Relaxed structures from a DFT study of interstitial Zn at the Ga core of the Lomer edge dislocation in GaAs (F-43m)

They can include metastable forms and reference structures, such as a clean host or a free molecule. Learned potentials proposed many of the starting structures, and made any amorphous part.

The defect in the dipole's cell (As280Ga280Zn, charge +2), relaxed in r2SCAN:
561
Lattice="19.9079 -20.1493 -2.0116 19.9108 20.1493 1.9971 0 0 16.0337" pbc="T T T"
Ga 15.868 -0.939 -0.085
Ga 19.866 -18.008 -0.008
As 18.015 -16.504 -0.007
As 21.911 -16.543 -0.007
Ga 24.404 -12.268 -0.009
Ga 20.422 -12.244 -0.007
Ga 16.536 -12.138 -0.006
Ga 12.624 -11.975 -0.004
As 26.473 -10.851 -0.009
As 22.434 -10.804 -0.009
As 10.61 -10.668 -0.004
As 14.63 -10.674 -0.007
As 18.519 -10.747 -0.006
Ga 8.628 -6.677 -0.003
Ga 12.603 -6.679 -0.006
Ga 16.523 -6.575 -0.01
Ga 20.398 -6.494 -0.011
Ga 24.39 -6.466 -0.01
Ga 28.475 -6.38 -0.011
Ga 32.577 -6.386 -0.012
As 10.616 -5.361 -0.008
As 6.723 -5.224 -0.018
As 14.519 -5.24 -0.023
As 18.391 -5.065 -0.018
As 22.337 -5.033 -0.011
As 26.37 -4.978 -0.011
As 34.684 -4.983 -0.012
As 30.528 -4.86 -0.011
Ga 11.903 -1.156 -0.043
Ga 9.44 -1.116 -0.031
Ga 1.495 -0.751 -0.006
Ga 5.492 -0.823 -0.021
Ga 19.773 -0.766 -0.014
Ga 23.774 -0.71 -0.011
Ga 37.295 -0.706 -0.015
Ga 27.842 -0.626 -0.01
Ga 33.22 -0.625 -0.013
As 12.448 -2.575 1.913
As 8.817 -2.545 1.9
Ga 13.646 1.653 1.948
As 19.508 -19.407 2.001
Ga 18.263 -15.093 1.998
Ga 22.207 -15.132 2
As 20.292 -13.659 2.001
As 24.285 -13.708 2.005
As 16.459 -13.509 2
Ga 18.533 -9.36 2
Ga 22.456 -9.366 1.998
Ga 26.487 -9.371 2
Ga 30.517 -9.4 1.996
Ga 10.612 -9.334 2.002
Ga 14.631 -9.337 1.997
As 8.598 -8.021 1.996
As 12.625 -8.021 1.995
As 16.579 -7.933 1.999
As 20.478 -7.906 1.997
As 24.458 -7.919 1.997
As 28.51 -7.874 1.995
Ga 10.621 -4.092 2.031
Ga 6.799 -3.874 1.983
Ga 14.464 -3.899 1.983
Ga 18.234 -3.673 1.992
Ga 22.173 -3.609 1.995
Ga 26.246 -3.526 1.995
Ga 34.816 -3.528 1.992
Ga 30.531 -3.367 1.993
As 16.201 -2.268 1.982
As 5.087 -2.216 1.991
As 20.101 -2.17 1.994
As 24.095 -2.126 1.995
As 36.971 -2.123 1.991
As 28.243 -2.027 1.995
As 32.82 -2.027 1.993
Ga 7.777 1.962 1.953
Ga 3.874 2.111 1.994
Ga 17.367 2.078 1.986
Ga 21.281 2.132 1.994
Ga 25.169 2.2 1.996
Ga 35.885 2.203 1.991
Zn 11.477 2.372 1.974
Ga 28.805 2.681 1.994
Ga 32.254 2.684 1.993
As 5.95 3.531 2.001
As 15.258 3.451 1.994
As 19.225 3.589 1.995
As 23.124 3.643 1.996
As 9.612 3.678 2.002
As 26.79 3.938 1.994
As 34.265 3.943 1.993
As 30.528 4.284 1.994
Ga 12.608 7.71 1.998
Ga 8.553 7.774 2
Ga 16.705 7.86 1.998
Ga 20.703 7.901 1.997
Ga 24.593 8.008 1.995
Ga 28.507 8.173 1.995
As 10.601 9.246 2
As 14.616 9.248 1.999
As 18.683 9.33 1.998
As 22.61 9.4 1.996
As 26.499 9.473 1.993
Ga 24.628 13.586 1.994
Ga 16.75 13.669 1.999
Ga 20.755 13.666 1.996
As 18.807 15.114 1.997
As 22.769 15.107 1.992
Ga 19.923 -18.005 4.003
As 22.014 -16.558 4.003
As 18.054 -16.508 4.003
Ga 24.405 -12.264 4.012
Ga 20.424 -12.242 4.006
Ga 16.537 -12.137 4.005
Ga 12.626 -11.976 4.006
As 22.434 -10.802 4.006
As 26.463 -10.832 4.024
As 10.61 -10.67 4.006
As 14.631 -10.673 4.005
As 18.52 -10.747 4.005
Ga 8.603 -6.701 4.006
Ga 12.625 -6.702 4.005
Ga 16.522 -6.572 4.005
Ga 20.399 -6.494 4.004
Ga 24.391 -6.466 4.003
Ga 28.476 -6.38 4.001
Ga 32.578 -6.386 3.997
As 10.614 -5.418 4.007
As 6.724 -5.214 4.002
As 14.516 -5.23 4.005
As 18.391 -5.063 4.006
As 22.338 -5.032 4.003
As 26.371 -4.978 4.001
As 34.685 -4.983 3.997
As 30.528 -4.859 3.999
Ga 12.572 -1.491 4.007
Ga 8.739 -1.446 3.989
Ga 15.941 -0.945 4.048
Ga 1.478 -0.757 4.012
Ga 5.415 -0.842 4.016
Ga 19.793 -0.769 4.003
Ga 23.78 -0.71 4.001
Ga 37.291 -0.706 3.997
Ga 27.844 -0.626 4
Ga 33.219 -0.625 3.998
As 7.605 0.618 4.024
As 3.587 0.708 4.012
As 17.696 0.68 4.006
As 21.659 0.737 4.004
As 25.659 0.816 4.002
As 35.406 0.817 3.997
As 29.291 1.346 3.999
As 31.772 1.349 3.998
Ga 6.321 4.945 4.022
Ga 14.847 4.881 3.983
Ga 18.904 5.003 3.998
Ga 22.863 5.052 4
Ga 26.683 5.307 3.999
Ga 34.36 5.311 3.997
Ga 30.522 5.58 3.999
As 12.617 6.175 3.984
As 16.798 6.403 4.001
As 20.824 6.481 4.003
As 24.67 6.635 4.001
As 28.514 6.842 4
As 32.527 6.845 3.998
Ga 14.63 10.743 4.001
Ga 18.677 10.775 4.002
Ga 22.604 10.791 4.001
Ga 26.503 10.811 3.997
As 16.666 12.208 4.003
As 20.66 12.245 4.001
As 24.559 12.222 3.999
As 12.625 12.267 4.004
Ga 18.985 16.542 4.002
Ga 22.945 16.511 3.998
As 21.064 17.994 3.999
As 13.848 0.475 4.073
Ga 10.424 4.793 4.103
As 8.453 6.346 4.067
As 19.534 -19.403 6.008
Ga 18.28 -15.093 6.007
Ga 22.242 -15.134 6.008
As 20.315 -13.667 6.006
As 24.331 -13.73 6.006
As 16.468 -13.513 6.008
Ga 18.534 -9.36 6.009
Ga 22.457 -9.365 6.01
Ga 26.484 -9.363 6.023
Ga 10.61 -9.333 6.009
Ga 14.629 -9.337 6.012
As 8.598 -8.019 6.018
As 12.623 -8.021 6.016
As 16.578 -7.934 6.01
As 20.477 -7.906 6.01
As 24.455 -7.912 6.014
As 28.514 -7.875 6.006
Ga 10.611 -4.085 5.979
Ga 6.794 -3.877 6.021
Ga 14.449 -3.898 6.027
Ga 18.24 -3.683 6.029
Ga 22.167 -3.604 6.007
Ga 26.245 -3.525 6.005
Ga 34.817 -3.528 6.002
Ga 30.531 -3.366 6.003
As 5.082 -2.219 6.029
As 20.093 -2.165 6.012
As 24.09 -2.124 6.007
As 36.972 -2.123 6.001
As 28.241 -2.026 6.005
As 32.82 -2.026 6.002
Ga 13.141 1.895 6.034
Ga 4.017 2.104 6.021
Ga 17.232 2.08 6.006
Ga 21.223 2.137 6.004
Ga 25.146 2.202 6.005
Ga 35.908 2.205 6
Ga 28.797 2.682 6.002
Ga 32.26 2.685 6.002
As 10.597 3.116 5.985
As 6.207 3.485 6.016
As 15.036 3.471 6.007
As 19.127 3.584 6.006
As 23.086 3.639 6.006
As 26.777 3.936 6.004
As 34.277 3.94 6.002
As 30.527 4.281 6.002
Ga 12.619 7.701 5.996
Ga 16.707 7.86 6.003
Ga 20.704 7.902 6.006
Ga 24.594 8.009 6.005
Ga 28.506 8.172 6.004
As 10.608 9.245 6.013
As 14.618 9.248 6.003
As 18.684 9.331 6.006
As 22.61 9.4 6.006
As 26.5 9.475 6.005
Ga 24.628 13.588 6.003
Ga 16.749 13.668 6.008
Ga 20.753 13.664 6.006
As 18.806 15.113 6.007
As 22.767 15.107 6.006
As 12.436 -2.568 6.107
As 8.802 -2.541 6.09
As 16.201 -2.284 6.061
Ga 8.171 1.966 6.059
Ga 8.538 7.807 6.057
Ga 19.934 -18.002 8.011
As 22.027 -16.559 8.01
As 18.061 -16.508 8.01
Ga 24.428 -12.276 8.008
Ga 20.434 -12.247 8.01
Ga 16.541 -12.14 8.013
Ga 12.625 -11.977 8.013
As 26.505 -10.876 8.008
As 18.526 -10.752 8.011
As 22.451 -10.814 8.007
As 10.61 -10.669 8.015
As 14.633 -10.677 8.015
Ga 8.625 -6.674 8.017
Ga 12.593 -6.677 8.015
Ga 16.515 -6.575 8.016
Ga 20.397 -6.495 8.018
Ga 24.381 -6.453 8.009
Ga 28.478 -6.378 8.008
Ga 32.58 -6.384 8.006
As 10.609 -5.354 8.021
As 6.72 -5.221 8.029
As 14.51 -5.241 8.031
As 18.387 -5.07 8.029
As 22.328 -5.025 8.012
As 26.37 -4.976 8.009
As 34.686 -4.982 8.006
As 30.53 -4.858 8.007
Ga 5.518 -0.814 8.028
Ga 15.734 -0.839 8.023
Ga 19.728 -0.755 8.01
Ga 1.511 -0.747 8.02
Ga 23.752 -0.705 8.009
Ga 37.304 -0.703 8.005
Ga 27.834 -0.623 8.008
Ga 33.223 -0.623 8.006
As 13.523 0.525 8.034
As 7.719 0.551 8.026
As 3.65 0.702 8.022
As 17.587 0.69 8.014
As 21.609 0.742 8.01
As 25.638 0.817 8.01
As 35.417 0.819 8.004
As 29.286 1.346 8.007
As 31.77 1.348 8.006
Ga 10.605 4.644 8.015
Ga 6.391 4.932 8.022
Ga 14.833 4.917 8.016
Ga 18.894 5.008 8.01
Ga 22.857 5.053 8.01
Ga 26.681 5.307 8.008
Ga 34.367 5.31 8.006
Ga 30.524 5.579 8.006
As 8.567 6.231 8.013
As 12.646 6.205 8.01
As 16.8 6.408 8.01
As 20.82 6.479 8.01
As 24.667 6.634 8.009
As 28.515 6.84 8.008
As 32.531 6.842 8.006
Ga 10.619 10.748 8.017
Ga 14.631 10.741 8.01
Ga 18.678 10.775 8.011
Ga 22.605 10.792 8.009
Ga 26.504 10.813 8.012
As 16.667 12.207 8.011
As 20.661 12.245 8.011
As 24.56 12.224 8.009
As 12.629 12.268 8.014
Ga 18.984 16.54 8.013
Ga 22.941 16.507 8.016
As 21.063 17.993 8.015
Ga 9.4 -1.168 8.069
Ga 11.834 -1.183 8.073
As 19.535 -19.404 10.014
Ga 18.28 -15.093 10.015
Ga 22.243 -15.135 10.013
As 20.315 -13.668 10.013
As 24.331 -13.73 10.011
As 16.468 -13.513 10.016
Ga 18.53 -9.362 10.014
Ga 22.461 -9.371 10.007
Ga 26.485 -9.363 9.994
Ga 10.608 -9.329 10.019
Ga 14.62 -9.33 10.015
As 8.602 -8.008 10.022
As 12.615 -8.012 10.019
As 16.575 -7.937 10.018
As 20.482 -7.918 10.011
As 24.456 -7.914 10.002
As 28.514 -7.876 10.008
Ga 10.611 -4.017 10.027
Ga 14.4 -3.861 10.022
Ga 6.833 -3.844 10.026
Ga 18.195 -3.642 10.014
Ga 22.152 -3.599 10.015
Ga 26.238 -3.522 10.011
Ga 34.819 -3.526 10.01
Ga 30.53 -3.365 10.011
As 8.789 -2.497 10.031
As 12.445 -2.513 10.03
As 5.101 -2.208 10.026
As 16.138 -2.232 10.016
As 20.07 -2.154 10.015
As 24.077 -2.121 10.013
As 36.978 -2.121 10.009
As 28.235 -2.025 10.012
As 32.822 -2.026 10.01
Ga 8.172 1.935 10.035
Ga 13.054 1.932 10.03
Ga 4.037 2.109 10.025
Ga 17.197 2.099 10.017
Ga 21.207 2.142 10.014
Ga 25.138 2.204 10.013
Ga 35.913 2.206 10.008
Ga 28.796 2.682 10.011
Ga 32.26 2.684 10.01
As 10.606 3.114 10.024
As 6.226 3.48 10.021
As 15.003 3.468 10.017
As 19.111 3.584 10.014
As 23.077 3.638 10.014
As 26.774 3.935 10.012
As 34.279 3.938 10.01
As 30.527 4.281 10.011
Ga 8.593 7.725 10.022
Ga 12.626 7.713 10.021
Ga 16.71 7.861 10.016
Ga 20.705 7.902 10.014
Ga 24.594 8.008 10.014
Ga 28.508 8.172 10.012
As 10.614 9.239 10.019
As 14.625 9.252 10.017
As 18.686 9.331 10.015
As 22.611 9.402 10.014
As 26.5 9.473 10.016
Ga 24.628 13.587 10.015
Ga 16.749 13.666 10.017
Ga 20.754 13.665 10.017
As 18.806 15.112 10.017
As 22.768 15.106 10.02
Ga 19.924 -18.005 12.018
As 22.013 -16.559 12.016
As 18.054 -16.509 12.018
Ga 24.405 -12.265 12.005
Ga 20.423 -12.243 12.014
Ga 16.533 -12.136 12.018
Ga 12.624 -11.975 12.02
As 22.435 -10.805 12.011
As 26.463 -10.833 11.991
As 10.609 -10.668 12.021
As 14.627 -10.672 12.019
As 18.519 -10.749 12.017
Ga 8.626 -6.665 12.025
Ga 12.595 -6.669 12.021
Ga 16.505 -6.566 12.018
Ga 20.398 -6.498 12.007
Ga 24.389 -6.466 12.011
Ga 28.475 -6.38 12.012
Ga 32.578 -6.385 12.014
As 10.61 -5.353 12.027
As 6.731 -5.2 12.033
As 14.505 -5.227 12.019
As 18.388 -5.073 11.997
As 22.333 -5.033 12.013
As 26.369 -4.978 12.013
As 34.686 -4.983 12.013
As 30.528 -4.86 12.014
Ga 9.402 -1.204 12.03
Ga 11.839 -1.224 12.03
Ga 5.534 -0.806 12.025
Ga 15.721 -0.834 12.01
Ga 19.724 -0.753 12.019
Ga 1.516 -0.744 12.025
Ga 23.751 -0.704 12.017
Ga 37.306 -0.702 12.012
Ga 27.833 -0.623 12.015
Ga 33.223 -0.623 12.014
As 7.737 0.545 12.031
As 13.509 0.517 12.01
As 3.654 0.7 12.024
As 17.584 0.689 12.015
As 21.608 0.741 12.016
As 25.638 0.817 12.017
As 35.418 0.818 12.011
As 29.287 1.346 12.015
As 31.771 1.348 12.014
Ga 10.605 4.635 12.043
Ga 6.39 4.929 12.024
Ga 14.835 4.916 12.019
Ga 18.894 5.008 12.019
Ga 22.857 5.053 12.018
Ga 26.681 5.307 12.016
Ga 34.367 5.31 12.013
Ga 30.524 5.579 12.015
As 8.568 6.227 12.028
As 12.646 6.201 12.028
As 16.801 6.409 12.021
As 20.82 6.478 12.018
As 24.668 6.634 12.017
As 28.515 6.841 12.016
As 32.531 6.842 12.014
Ga 10.619 10.747 12.021
Ga 14.632 10.741 12.024
Ga 18.679 10.775 12.02
Ga 22.609 10.796 12.019
Ga 26.51 10.821 12.017
As 16.667 12.207 12.022
As 20.662 12.244 12.02
As 24.564 12.228 12.023
As 12.629 12.268 12.021
Ga 18.991 16.545 12.02
Ga 22.959 16.524 12.02
As 21.073 17.999 12.019
As 19.516 -19.409 14.019
Ga 18.262 -15.093 14.021
Ga 22.206 -15.132 14.018
As 20.291 -13.659 14.019
As 24.282 -13.707 14.012
As 16.458 -13.509 14.022
Ga 18.532 -9.361 14.021
Ga 22.456 -9.367 14.017
Ga 26.487 -9.371 14.014
Ga 30.517 -9.401 14.015
Ga 10.61 -9.329 14.025
Ga 14.624 -9.33 14.023
As 8.602 -8.011 14.025
As 12.619 -8.013 14.022
As 16.578 -7.935 14.019
As 20.477 -7.908 14.017
As 24.457 -7.919 14.017
As 28.509 -7.874 14.017
Ga 10.616 -4.014 14.028
Ga 14.412 -3.861 14.018
Ga 6.847 -3.827 14.035
Ga 18.237 -3.68 13.994
Ga 22.167 -3.606 14.017
Ga 26.244 -3.526 14.018
Ga 34.817 -3.528 14.017
Ga 30.53 -3.367 14.018
As 8.808 -2.473 14.047
As 12.452 -2.516 14.026
As 16.202 -2.291 13.959
As 5.093 -2.213 14.018
As 20.093 -2.167 14.014
As 24.089 -2.125 14.018
As 36.974 -2.123 14.015
As 28.24 -2.026 14.018
As 32.82 -2.027 14.017
Ga 13.169 1.876 14.035
Ga 8.157 1.953 14.022
Ga 4.016 2.103 14.028
Ga 17.235 2.08 14.025
Ga 21.222 2.138 14.022
Ga 25.146 2.203 14.022
Ga 35.908 2.205 14.016
Ga 28.798 2.682 14.02
Ga 32.26 2.684 14.018
As 6.201 3.481 14.026
As 15.046 3.469 14.023
As 19.129 3.584 14.022
As 23.086 3.638 14.021
As 26.778 3.936 14.019
As 34.277 3.94 14.017
As 30.527 4.281 14.019
Ga 12.62 7.699 14.04
Ga 8.537 7.806 13.981
Ga 16.708 7.862 14.026
Ga 20.705 7.903 14.021
Ga 24.597 8.012 14.02
Ga 28.507 8.174 14.019
As 10.608 9.244 14.023
As 14.619 9.248 14.03
As 18.686 9.331 14.024
As 22.612 9.401 14.02
As 26.502 9.478 14.02
Ga 24.643 13.602 14.026
Ga 16.751 13.669 14.025
Ga 20.758 13.667 14.022
As 18.809 15.114 14.023
As 22.772 15.109 14.02
As 10.597 3.102 14.064
As 13.765 0.378 15.938
Ga 10.422 4.79 15.927
As 7.669 0.534 16.007
As 3.617 0.692 16.027
As 17.659 0.663 16.015
As 21.648 0.733 16.021
As 25.655 0.814 16.024
As 35.408 0.816 16.018
As 29.29 1.345 16.023
As 31.772 1.348 16.022
Ga 6.316 4.945 16.013
Ga 14.853 4.883 16.039
Ga 18.907 5.005 16.027
Ga 22.864 5.052 16.025
Ga 26.683 5.307 16.024
Ga 34.359 5.311 16.021
Ga 30.522 5.58 16.022
As 12.618 6.173 16.049
As 8.451 6.345 15.969
As 16.801 6.406 16.028
As 20.826 6.482 16.024
As 24.671 6.636 16.022
As 28.515 6.843 16.023
As 32.526 6.845 16.021
Ga 14.631 10.744 16.031
Ga 18.678 10.775 16.028
Ga 22.606 10.792 16.025
Ga 26.51 10.819 16.025
As 16.667 12.208 16.029
As 20.661 12.245 16.026
As 24.561 12.223 16.022
As 12.625 12.266 16.029
Ga 18.989 16.544 16.026
Ga 22.955 16.519 16.021
As 21.068 17.995 16.022
